Calculated properties

orthorhombic HfO2 in Pca21, No. 29, Ti–F complex (Ti_{Hf}–F_{O}), charge 0, spin 1/2, on the O site with 3 Hf at a mean 2.10 Å, about C1 symmetry, nucleus: Hf with 7 O at 2.04 to 2.24 Å, 3.9 Å from the atom with the most spin
functional: DD-PBE0 on HSE06 geometries
remark: hardly checked against measurements for such a metal; the electron may be partly the host's own; the isotropic part lacks core polarization
isotropic ¹⁷⁷Hf hyperfine coupling a: 3.67 MHz
axial ¹⁷⁷Hf hyperfine coupling b (A∥ = a + 2b): 0.29 MHz